First-principles data

With r2SCAN meta-GGA, we obtain for a near-interface C_Si defect in SiO2/4H-SiC(11-20) (0.6 Å into the amorphous SiO2 from interface 2, at a site bonded to 1 C + 3 O, Fermi level at the VBM of 4H-SiC, against graphite and Si) (remark: one site in one model; not checked against measurements) a formation energy (charge +2) of 5.51 eV, a formation energy (charge +1) of 5.65 eV and a formation energy (charge 0) of 5.62 eV.

Calculations on Hf(CH3NCH2)(N(CH3)2)3 adsorbed on Si-terminated HfSi(210) (axes b < c < a) with optB88-vdW//rev-vdW-DF2 (remark: the same calculation in rev-vdW-DF2 missed its lab check) yield a formation energy (against Hf(s), CH4(g), NH3(g) and H2(g)) of 2.56 eV.

With r2SCAN+rVV10//rev-vdW-DF2, we obtain for IrO on Ir(100) (remark: the same calculation in rev-vdW-DF2 missed its lab check) a formation energy (against Ir(s), H2O(g) and H2(g)) of 0.29 eV.

With r2SCAN+rVV10//rev-vdW-DF2, we obtain for atomically adsorbed hydrogen on F-covered NbSi2(10-12) (Si-terminated, initial F coverage 13.7 per nm²) (supercell area of 1.53 nm²) (remark: the same calculation in rev-vdW-DF2 missed its lab check on clean surfaces; the surface itself rearranges; may include a further rebuilding of the surface) a formation energy (against H2(g)) of -0.39 eV and a change in adsorption energy from the clean surface (positive if weaker) of 0.16 eV.

With HSE06+D3(BJ), we obtain for W on Hf's site near the interface of amorphous HfO2 on monolayer WS2 (2.2 Å into the amorphous HfO2 from interface 1, at a site bonded to 7 O, Fermi level at the VBM of monolayer WS2, against bcc W and hcp Hf) (remark: one site in one model; the defect moves or rebonds away from this site; a hybrid's energy for a metal is a doubtful reference; not checked against measurements) a formation energy (charge 0) of 6.40 eV, a formation energy (charge -1) of 8.36 eV and a formation energy (charge -2) of 11.22 eV.

Calculations on atomic Co adsorbed on Al/Co-terminated CoAl(110) precovered with 4.4 AlCl per nm² (supercell area of 0.91 nm²) with optB88-vdW//rev-vdW-DF2 (remark: the same calculation in rev-vdW-DF2 missed its lab check on clean surfaces) yield a formation energy (against Co(s)) of 0.50 eV.

With r2SCAN meta-GGA, we obtain for phosphorus on the indium site near the Al2O3/InP(001) interface (In-terminated InP) (3.0 Å into the InP from interface 1, the upper cation-terminated (001) face of InP against Al2O3, at a site bonded to 4 P, Fermi level at the VBM of InP, against black P and tetragonal In) (remark: one site in one model; not checked against measurements) a formation energy (charge +1) of 2.08 eV.

With r2SCAN meta-GGA, we obtain for carbon on the aluminum site near the interface of a-Al2O3 on a-InGa3Zn2O8 (0.6 Å into the amorphous InGa3Zn2O8 from interface 1, at a site bonded to 5 O, Fermi level at the VBM of amorphous InGa3Zn2O8, against graphite and fcc Al) (remark: one site in one model; not converged with the cell's size; not checked against measurements) a formation energy (charge +1) of 4.25 eV.

With rev-vdW-DF2, we obtain for HCO adsorbed on Mo(110) with a precoverage of 1.7 C6H6 nm⁻² (supercell area of 1.75 nm²) (remark: this method missed its lab check on clean surfaces) a formation energy (against CH4(g), H2O(g) and H2(g)) of 0.17 eV.

Calculations on an O vacancy near the interface of SiO2 on Si-strained Si0.75Ge0.25(110) (within amorphous SiO2 at 0.3 Å from interface 1, bonded neighbors of site: 2 Si, E_F − E_V(Si0.75Ge0.25) = 0, vs. molecular O2) with r2SCAN meta-GGA (remark: one site in one model; not checked against measurements) yield a formation energy (charge 0) of 4.58 eV.

With rev-vdW-DF2, we obtain for CH2C on Rh(100) (remark: this method missed its lab check) a formation energy (against CH4(g) and H2(g)) of 1.41 eV.

Calculations on Ni(CH2CHCH2)Cp adsorbed on Ni/Si-terminated NiSi(111) precovered with 3.5 CH3 per nm² (supercell area of 1.16 nm²) with r2SCAN+rVV10//rev-vdW-DF2 (remark: the same calculation in rev-vdW-DF2 missed its lab check on clean surfaces) yield a formation energy (against Ni(CH2CHCH2)Cp(g)) of -1.32 eV and a change in adsorption energy from the clean surface (positive if weaker) of 0.83 eV.

With r2SCAN+rVV10//rev-vdW-DF2, we obtain for adsorbed TaI on the Si-terminated (10-12) surface of TaSi2 at a preadsorbed Si coverage of 15.7 atoms nm⁻² (supercell area of 1.53 nm²) (remark: the same calculation in rev-vdW-DF2 missed its lab check on clean surfaces; the surface itself rearranges; the layer rearranges into a lower form than its reference; the layer is metastable) a formation energy (against Ta(s), HI(g) and H2(g)) of -2.32 eV and a change in adsorption energy from the clean surface (positive if weaker) of -0.38 eV.

Calculations on a P vacancy near the HfO2/InP(001) (In-terminated) interface (2.0 Å into the InP from interface 2, the lower cation-terminated (001) face of InP against HfO2, at a site bonded to 4 In, Fermi level at the VBM of InP, against black P) with r2SCAN meta-GGA (remark: one site in one model; includes a wider rearrangement of the stack; not checked against measurements) yield a formation energy (charge 0) of 2.70 eV and a formation energy (charge -1) of 3.63 eV.

With HISS, we obtain for the Mo_Al defect near the amorphous Al2O3/1L MoS2 interface (2.9 Å into the amorphous Al2O3 from interface 1, at a site bonded to 4 O, Fermi level at the VBM of monolayer MoS2, against bcc Mo and fcc Al) (remark: one site in one model; a hybrid's energy for a metal is a doubtful reference; not checked against measurements) a formation energy (charge +3) of 1.05 eV and a formation energy (charge +2) of 0.70 eV.

Calculations on V_O in amorphous In-Mg-Zn-O (In:Mg:Zn = 3:1:2 at. ratio) (site-averaged, Fermi level at the conduction band minimum (n-type limit), ½O2 reference) with HISS (remark: a learned potential made the glass; not checked against measurements) yield a formation energy (charge +2) of 3.34 eV.

Calculations on near-interfacial V_O in an amorphous La2O3/HfO2 bilayer, both layers amorphous (interface 1, depth 0.5 Å into a-La2O3, CN(Hf) = 1, CN(La) = 3, Fermi energy at the a-La2O3 VBM, molecular O2 as reference) with HSE06 hybrid DFT (remark: one site in one model; not checked against measurements) yield a formation energy (charge +1) of 2.73 eV, a formation energy (charge 0) of 6.41 eV, a formation energy (charge -1) of 10.69 eV and a formation energy (charge -2) of 15.25 eV.

Calculations on CCC adsorbed on the ZrAl3(110) surface, D0₂₃ structure, Al-terminated with r2SCAN+rVV10//rev-vdW-DF2 (remark: the same calculation in rev-vdW-DF2 missed its lab check) yield a formation energy (against CH4(g) and H2(g)) of 4.78 eV.

With HISS, we obtain for interstitial O near the Al2O3/Ga-terminated GaAs(001) interface (1.4 Å into the amorphous Al2O3 from interface 2, the lower cation-terminated (001) face of GaAs against Al2O3, bonded to 1 Al + 1 O at charge 0, bonded to 1 Al + 1 Ga at charge -2, Fermi level at the VBM of GaAs, against O2 molecules) (remark: one site in one model; not checked against measurements) a formation energy (charge 0) of 0.66 eV and a formation energy (charge -2) of 0.29 eV.

With optB88-vdW//rev-vdW-DF2, we obtain for CH3N(CH)CH on Pt(111) (remark: the same calculation in rev-vdW-DF2 missed its lab check) a formation energy (against CH4(g), NH3(g) and H2(g)) of 2.70 eV.

With HISS, we obtain for nitrogen on the oxygen site near the interface of a-Al2O3 on a-InGaZnO4 (5.2 Å into the amorphous Al2O3 from interface 2, at a site bonded to 3 Al, Fermi level at the VBM of amorphous InGaZnO4, against N2 molecules and O2 molecules) (remark: one site in one model; includes a wider rearrangement of the stack; not converged with the cell's size; not checked against measurements) a formation energy (charge +2) of 0.48 eV and a formation energy (charge +1) of 3.27 eV.

Calculations on interstitial oxygen close to the interface of Al2O3 with the (0001) face of 4H-SiC (0.4 Å into the amorphous Al2O3 from interface 2, the C face, (000-1), of 4H-SiC against Al2O3, bonded to 3 Si at charge +2, bonded to 2 Al + 1 C at charge -2, Fermi level at the VBM of 4H-SiC, against O2 molecules) with HSE06 hybrid DFT (remark: one site in one model; includes a wider rearrangement of the stack; the defect moves or rebonds away from this site; not checked against measurements) yield a formation energy (charge -2) of 0.11 eV.

Calculations on Al(CH3)2 adsorbed on Al/Ni-terminated NiAl(110) precovered with 1.2 iPr-amd per nm² (1.64 nm² cell, iPr-amd: N,N'-diisopropylacetamidinate) with optB88-vdW//rev-vdW-DF2 (remark: the same calculation in rev-vdW-DF2 missed its lab check on clean surfaces) yield a formation energy (against Al(s), CH4(g) and H2(g)) of 0.03 eV.

Calculations on H interstitial near the HfO2–Ge(001) interface (0.2 Å into the Ge from interface 1, the upper (001) face of Ge against HfO2, bonded to 1 O at charge +1, bonded to 1 O at charge -1, Fermi level at the VBM of Ge, against H2 molecules) with r2SCAN meta-GGA (remark: one site in one model; its rebonding leaves an atom further out short of a bond; not checked against measurements) yield a formation energy (charge 0) of 1.03 eV.

With rev-vdW-DF2, we obtain for atomically adsorbed hydrogen on O-covered RuAl(100) (Al-terminated, initial O coverage 22.3 per nm²) (supercell area of 1.07 nm²) (remark: this method missed its lab check on clean surfaces; the surface itself rearranges; may include a further rebuilding of the surface) a formation energy (against H2(g)) of -0.02 eV.

With RPBE//rev-vdW-DF2, we obtain for adsorbed SiHI2 on the Si-terminated (110) surface of Mo3Si at a preadsorbed Si coverage of 8.9 atoms nm⁻² (supercell area of 1.35 nm²) (remark: the same calculation in rev-vdW-DF2 missed its lab check on clean surfaces; an adsorbed state may be short-lived) a formation energy (against HI(g), SiH4(g) and H2(g)) of -1.16 eV and a change in adsorption energy from the clean surface (positive if weaker) of 0.95 eV.

Calculations on interstitial O near the interface of amorphous Al2O3 on amorphous In3GaZn2O8 (2.8 Å into the amorphous In3GaZn2O8 from interface 1, bonded to 1 In + 1 O + 1 Zn at charge +2, bonded to 1 Al + 2 In + 1 Zn at charge -2, Fermi level at the VBM of amorphous In3GaZn2O8, against O2 molecules) with r2SCAN meta-GGA (remark: one site in one model; its depth differs with its charge; not checked against measurements) yield a formation energy (charge -2) of 1.93 eV.

Calculations on an H at an O vacancy site in amorphous In Y oxide with In and Y in the atomic ratio 5:1 (average over sites, Fermi energy at the conduction band bottom, with respect to ½O2 and ½H2) with HSE06 (relaxed in HSE06) (remark: a learned potential made the glass; not checked against measurements) yield a formation energy (charge +1) of 3.24 eV.

With HISS, we obtain for oxygen interstitial (O_i) in amorphous In-Zn oxide with In:Zn = 1:3 (at a site where it rests at charge 0 as a peroxide ion, with O bonded to Zn at 2.01 Å, Zn at 2.09 Å, In at 2.21 Å, and O bonded to Zn at 1.97 Å, In at 2.15 Å, Fermi level at the conduction band minimum, against ½O2) (remark: a learned potential made the glass; not checked against measurements, and a related check on crystals missed; a single hole may be bound too weakly; one site in one model) a formation energy (charge -1) of 0.44 eV.

Calculations on interstitial H near the Al2O3/In-terminated InAs(001) interface (0.1 Å into the amorphous Al2O3 from interface 2, the lower cation-terminated (001) face of InAs against Al2O3, bonded to 1 O at charge +1, bonded to 1 O at charge -1, Fermi level at the VBM of InAs, against H2 molecules) with HISS (remark: one site in one model; includes a wider rearrangement of the stack; the H stays a proton, with its electrons on the stack's own atoms; an unsure charge correction; not checked against measurements) yield a formation energy (charge -1) of 0.49 eV.

Calculations on the hydrogen interstitial (H_i) in the vicinity of the monolayer WSe2/a-Al2O3 interface (3.3 Å into the amorphous Al2O3 from interface 2, bonded to 1 O at charge +1, bonded to 2 Al at charge -1, Fermi level at the VBM of monolayer WSe2, against H2 molecules) with HSE06+D3(BJ) (remark: one site in one model; includes a wider rearrangement of the stack; not checked against measurements) yield a formation energy (charge +1) of -1.14 eV.

Calculations on interstitial H near the interface of pseudomorphic In0.5Ga0.5P on GaAs(001) (5.3 Å into the In0.5Ga0.5P from interface 1, bonded to 1 P at charge +1, bonded to 1 Ga at charge -1, Fermi level at the VBM of GaAs, against H2 molecules) with HSE06 hybrid DFT (remark: one site in one model; not checked against measurements) yield a formation energy (charge 0) of 1.86 eV.